Simulation summary

Crystal, Case, Theory, Remark, XPS chemical shift of Co 2p3/2 from the substrate component [eV]
uncovered (0001) face of cobalt, "surface Co atom (bonded to H and 9 Co; level with the adsorbate-free surface's top heavy atom; one of 2 alike) beside the adsorbed product of the step B2H6 → H* + B2H5* (B2H6 dissociates at its B-H bond), coverage 1.19 × 10¹⁴ cm⁻²", PBEsol ΔSCF on r²SCAN+rVV10 geometries, "its lab check passed, but had no case like this; the product may have lower forms; about the mean of a spin-split line", -0.17